Computed values

Calculations on Al$_{3}$ScN$_{4}$ (P3m1) (-1% biaxial strain parallel to (0001)) with PBEsol yield an energy relative to the unstrained cell of 2.574 meV/atom and a mean in-plane stress, positive in tension of -3.569 GPa.
With PBEsol, we obtain for Hf$_{4}$SiC$_{2}$P (P$\bar{6}$m2) a formation energy of -1.02 eV/atom.
Calculations on PbGa$_{2}$Ni$_{2}$ (P$\bar{3}$m1) with LDA yield a lowest optical phonon at the zone centre (negative if imaginary) of 76.42 cm⁻¹.
Calculations on W$_{2}$NaCs$_{3}$O$_{8}$ (P$\bar{3}$m1) with PBEsol yield a volume of 20.2 Å³/atom.